Simulation summary

compound  space group  method  remark  highest optical phonon frequency at Γ [cm-1]
Au2Cu2SnIn  I4mm, tetragonal  HSE  without LO-TO splitting  171
ordered Mg0.25Hg0.125Zn0.625Te  P3m1, trigonal  GGA-PBEsol  without LO-TO splitting  291